Simulation summary

AgIn2PS2 (space group I-4m2) by r2SCAN+rVV10 => formation enthalpy -0.47 eV/atom
Pd2InSe3 (space group P-3m1) by r2SCAN+rVV10 => bulk modulus 65 GPa
Rb2LiTbCl6 (space group I4/m) by r²SCAN => mass per unit volume 3.29 g/cm³
lithium niobite (LiNbO2), gap: own, wavelength: 589, thickness: 500 by r2SCAN with independent particles and r2SCANh's gap, where absorption reaches 1 per μm => photon energy at which the absorption coefficient reaches 1 μm⁻¹ 2.40 eV